Simulation summary

Crystal  Symmetry  Case  Functional  d(N–N) at the defect [Å]  Defect bond length d_Si-N (shortest) [Å]  Total spin magnetic moment [Bohr magnetons]
wurtzite gallium(III) nitride  No. 186  silicon-for-gallium substitution complexed with a nitrogen interstitial, Cs geometry, charge q = 0  r2SCAN  1.446  1.661  0